According to DFT (r2SCAN), Cs2RbHgF5 (Immm) has a conduction-band effective mass of 0.69 m0.
At the r2SCAN+rVV10 level, MnCaTe2 (P-3m1) shows a conduction-band effective mass of 0.51 m0.
At the DFT (r2SCAN) level, Tc2KCs3O8 (C2/m) shows a conduction-band effective mass of 4.10 m0.
At the r2SCAN+rVV10 level, (NH4)2C6O8N6 (C2/m) shows a conduction-band effective mass of 1.80 m0.
According to DFT (r2SCAN), silver yttrium molybdate (I-4m2) has a conduction-band effective mass of 1.10 m0.
At the DFT (r2SCAN) level, K3MoO3(PO4) (C2/m) shows a conduction-band effective mass of 6.70 m0.
At the DFT (r2SCAN) level, Sr4(BO3)2(O2) (P-1) shows a conduction-band effective mass of 0.78 m0.
At the DFT (r2SCAN) level, KPH2S2 (C2/c) shows a conduction-band effective mass of 0.84 m0.